[r2SCAN] Zr3Ga (space group P42/n): shear modulus μ = 45 GPa, E = 117 GPa
[r2SCAN+rVV10] CoAs2O6 (space group P-31m, No. 162): shear modulus μ = 89 GPa, E = 229 GPa